formula  system  theory  remark  adsorption energy E_ads (negative = exothermic) [eV]
Br2 adsorbed on silicon (100)-(2×1) terminated with one Cl per dimer atom  coverage 0.85 per nm², intact  rev-vdW-DF2//r2SCAN+rVV10  not checked against measurements  -0.18